Calculated properties

BaGd2ZnO5 (Pnma, orthorhombic) | r2SCAN meta-GGA | magnitude of the Zn quadrupole coupling constant 12.0 MHz | highest NQR transition frequency for Zn 3.58 MHz
D023 TiAl3 (I4/mmm) | r2SCAN meta-GGA | incompressibility 116 GPa; vs experiment: TiAl3 (tI8, I4/mmm): bulk modulus 105.6 GPa (polycrystal, average of single-crystal constants)
La2In5Bi5 (C2/m) | r2SCAN+rVV10 | unscreened intraband plasma energy 3.51 eV | smallest principal Drude plasma energy ħω_p 2.16 eV | lowest plasmon energy ħω_pl 11.14 eV | plasmonic FOM (−Re ε/Im ε) at 633 nm 0.30 | solar absorptance of an opaque sample 32 % | visible light transmittance of a 10 nm film 18 %
LiSi (I41/a, tetragonal) | r2SCAN meta-GGA | ε2^inter(0.5 eV) 0.01 | ε2^inter(0.75 eV) 3.8 | ε2^inter(1 eV) 6.0 | ε2^inter(1.25 eV) 11 | ε2^inter(1.5 eV) 14 | ε2^inter(2 eV) 23
BaAg3Si (I4mm, tetragonal) | r2SCAN meta-GGA | Drude plasma frequency 3.39 eV | Fermi velocity vF (rms) 5.52 ×10⁵ m/s | λ × ρ0 25.8 ×10⁻¹⁶ Ω m² | lowest Drude plasma frequency 3.20 eV | maximum plasma frequency 3.74 eV | resistivity scaling figure of merit ρλ for the best axis 23.2 ×10⁻¹⁶ Ω m²
PtCuSi (F-43m, cubic) | r2SCAN meta-GGA | Cu–Si nearest-neighbor distance 2.42 Å | Pt–Si nearest-neighbor distance 2.42 Å
C17H18N2O (P-1) | r2SCAN+rVV10 | carbon 2p occupation number per atom 2.8 | band center ε_2p − E_VBM of occupied C states -5.41 eV | hydrogen 1s occupation number per atom 0.7 | band center ε_1s − E_VBM of occupied H states -6.26 eV | oxygen 2p occupation number per atom 4.7 | band center ε_2p − E_VBM of occupied O states -3.60 eV
Y6AgAl5 (Cmmm, orthorhombic) | r2SCAN meta-GGA | E_form -0.4 eV/atom
Mn3Cr2Te8 (P-3m1) | HSE06 hybrid DFT | theoretical energy gap 0.0 eV
LiAgP2 (Cc, monoclinic) | r2SCAN meta-GGA | out-of-plane (⊥ ab) electron effective mass m* 0.29 m_e | electron effective mass along a 0.51 m_e | me* along b 0.70 m_e
Hf3FeN (Cmcm) | r2SCAN meta-GGA | average volume per atom 16 A^3/atom
Y3Rh9Sn3Ge2 (P-62m) | r2SCAN meta-GGA | σ_abs/V for a small spherical nanoparticle in water at λ = 400–700 nm 16 μm²/μm³ | σ_abs/V for a small spherical nanoparticle in water at λ = 700–1350 nm 4.5 μm²/μm³